- Sr2TiTaO6 (P4/mmm, No. 123), bismuth atom occupying a strontium lattice site (BiSr), dopant: Bi, 12.5%: r2SCAN lattice parameter a 3.997 Å, lattice parameter c 7.976 Å, mean dopant-site bond length (CN = 12) 2.820 Å, lattice volume change on a per-atom basis 0.701 %
- WCrO4 (P-42_1m, No. 113), neutral lithium interstitial (Li_i), supercell of 24 atoms: PBEsol net spin magnetic moment per cell 0.188 μ_B, largest local spin magnetic moment μ_spin 1.575 μ_B
- MgZnGe2O6 (R3, No. 146): PBEsol calculated Eg 2.94 eV
- chalcopyrite CdGeAs2, (110)-oriented surface, thickness t = 16.8 Å: PBEsol mean nearest-neighbour distance 2.473 Å, slab thickness between the outermost nuclei 15.69 Å, shortest interatomic distance 2.338 Å
- Mn2TeSe (R-3m), neutral Te vacancy, 28-atom cell: PBEsol mean radial shift ⟨Δr⟩ of the defect's first neighbours (negative if inward) 0.449 Å, largest displacement of a host atom 0.487 Å
- Fe2STe (P2_1/m, No. 11), 2D form, 1 ML: LDA total magnetic moment per atom 0.25 Bohr magnetons per atom
- rock-salt MgS (Fm-3m, No. 225), (001)-oriented surface, thickness t = 7.8 Å: PBEsol surface energy per unit area 0.51 J m-2
- CaC2-II (C2/c, No. 15), (010)-oriented surface, thickness t = 4.1 Å: GLLB-SC calculated minimum direct band gap 6.248 eV
- Pr2TiAlO6 (R-3): LDA (remark: doubtful: it includes the strain energy of another functional's geometry) PrTiO3–PrAlO3 mixing energy (R-3c endmembers as reference) 5.030 meV per atom
- HfZrMo2W2 (Imm2, No. 44): RPBE (remark: doubtful: it includes the strain energy of another functional's geometry) HfZrW4–HfZrMo4 mixing energy (F-43m endmembers as reference) 3.359 meV per atom
- K2ClI (R-3m, No. 166), (11-20)-oriented surface, thickness t = 4.5 Å: WC conduction band minimum below the vacuum level 0.79 eV
- Cs2NF, (100)-oriented film, with a thickness of about 7 Å, orientation given in the ordered crystal's own axes: PW91 calculated minimum direct band gap 0.735 eV
- InGaSe2 (P63mc), sheet, 4 layers: LDA+SOC calculated minimum direct band gap 0.491 eV
- zinc-blende InP (F-43m): LDA Poisson's ratio from the Hill-averaged bulk and shear moduli 0.293, polycrystalline longitudinal sound velocity 4.890 km s⁻¹, transverse sound velocity vt of the polycrystalline aggregate 2.643 km s⁻¹, Debye temperature from elastic constants 300.8 K; vs expt.: Poisson's ratio = 0.36, longitudinal speed of sound = 5.13 km/s (zincblende, 300 K), transverse speed of sound = 3.1 km/s (zincblende, 300 K), Debye temperature = 321 K (zincblende, 300 K)
- Zn2SSe (P-4m2, No. 115), neutral zinc vacancy (VZn), biaxially strained by -0.8% in the (001) plane, cell of 32 atoms: PBEsol+D3(BJ) (remark: doubtful: the moment doesn't fit the electron count, so bands are partly filled on this k-mesh) net spin magnetic moment per cell 0.763 μ_B, largest local spin magnetic moment μ_spin 0.090 μ_B
- Ag4GeCS6 (Cm, No. 8): PBE average volume per atom 24.3 Å^3/atom